Calculated properties

PBEsol ΔSCF on r2SCAN+rVV10 geometries run on distorted form of the adsorbate-free c-TaN(100) surface, surface Ta atom (bonded to 5 N, and to Cl of the adsorbate; 0.6 Å below the adsorbate-free surface's top heavy atom) beside the adsorbed product of the step MoO2Cl2 → MoO2Cl* + Cl*, adsorption density 0.65 nm⁻² (remark: its lab check passed, but had no case like this; the thin slab distorts; the surface is metastable, as it has a lower form; the program warned about the relaxation's electronic state; the slab is probably too thin, so it may be 0.4 eV off; its calibration, in a metal, may not carry over; the product may have lower forms) finished: Ta 4f7/2 binding energy (referenced to the Fermi level, calibrated to one measured line) = 23.96 eV
PBEsol ΔSCF on r2SCAN+rVV10 geometries run on bare Ta(110), surface Ta atom (bonded to 2 H and 10 Ta; level with the adsorbate-free surface's top heavy atom; one of 2 alike) beside reacted SiH3(NiPr2) (split into C6H14NSi (on Ta) and 3 × H (on Ta)), coverage 0.81 per nm² (remark: its lab check passed, but had no case like this; other products may be lower) finished: Ta 4f7/2 binding energy (referenced to the Fermi level, calibrated to one measured line) = 22.02 eV, Ta 4f7/2 core-level shift with respect to the substrate line = 0.45 eV